Computed values

r²SCAN+rVV10 run on (NO)F·3HF [R3] finished: ρ_calc = 1.57 g cm⁻³, E_compound − E_competing phases = 18 meV atom⁻¹, cohesive energy of the solid = 3.30 eV per atom
r²SCAN+D4 run on Cd2Te3I2Br2 [P-3m1] finished: formation energy from the elements = -0.55 eV per atom
r²SCAN+D4 run on antimony phosphide [Cmc21], (010) face finished: ionization potential (IP) = 4.40 eV
rev-vdW-DF2 run on SbTe4 [P21/m] finished: net magnetization = 0.00 Bohr magnetons per atom
LDA run on TaCr2 [Fd-3m], (311) surface, no spin finished: specific surface energy = 3.67 J/m2
r²SCAN run on Rb2LiHgF6 [Fm-3m] finished: V/N = 15.2 Å^3/atom
r²SCAN+rVV10 run on MgBe2Se3 [Cc] finished: V/N = 19.7 Å^3/atom
r²SCAN run on LiCaN4 [P4/mmm] finished: degree of current spin polarization (negative when minority-spin dominated) = 0.00 %, lowest Drude plasma frequency in any crystal direction = 1.58 eV, largest principal value of the plasma frequency tensor = 4.61 eV, ρλ product = 14.3 10⁻¹⁶ Ω m², ρλ figure of merit along the optimum axis = 10.2 10⁻¹⁶ Ω m², resistivity × electron MFP, worst axis = 76.2 10⁻¹⁶ Ω m²
r²SCAN run on Ir2B3 [P63/mmc] finished: V/N = 10.2 Å^3/atom
r²SCAN run on Ba2YAlO5 [P21/m] finished: computed bandgap energy = 4.18 eV
GGA-PBEsol run on Ho5In3Al [P63/mcm] finished: ρ_calc = 8.69 g cm⁻³, density of states at the Fermi energy = 0.78 per eV per atom
r²SCAN, of the electrons alone, at long wavelengths run on sodium tetrafluoroaluminate [Cmcm] finished: refractive index = 1.352, linear birefringence = 0.005